We ran r2SCAN meta-GGA on interstitial Mo (Mo$_{\mathrm{i}}$) in cubic AsB (charge-neutral) and found that its Mo self-force constant (same in all directions) is 26.9 eV/Å².